Computed values

monoclinic Fe2Al2Ge(1 1 0) in C2/m by r2SCAN -> work function φ 4.5 eV
rhombohedral La2ON(10-17) in R-3m by r2SCAN -> work function φ 2.0 eV
NiTa3S6 in P6322, (0001) surface by r2SCAN -> work function φ 4.8 eV
TiBeSi in Pnma, (013) surface by r2SCAN -> work function φ 4.3 eV
LiBaPd in P4/nmm, (001) surface by r2SCAN -> work function φ 2.2 eV
Ni5Al6 in Immm, (123) surface, no spin by r2SCAN -> work function φ 4.8 eV
Hf8N in Pnnm, (021) surface by r2SCAN -> work function φ 3.4 eV
Cs2K in P42/mnm, (101) surface by r2SCAN -> work function φ 2.0 eV
rhombohedral Na2Li6Ti12B32Cl(0001) in R-3m by r2SCAN -> work function φ 3.1 eV
hexagonal ThZr2(11-22) in P6/mmm by r2SCAN -> work function φ 3.4 eV
orthorhombic Sr2Pt(2 0 1) in Pnma by r2SCAN -> work function φ 2.8 eV
orthorhombic Fe3GaB4(1 1 2) in Pmmm by r2SCAN -> work function φ 4.6 eV
tetragonal SrIr2As2(0 0 1) in I4/mmm by r2SCAN+rVV10 -> work function φ 2.0 eV
orthorhombic YPdSb(1 0 1) in Pnma by r2SCAN+rVV10 -> work function φ 3.4 eV
rhombohedral TiTa2N2(01-18) in R-3m by r2SCAN -> work function φ 3.2 eV
orthorhombic ScNi3Cu2(2 0 1) in Cmmm, without spin polarization by r2SCAN -> work function φ 4.4 eV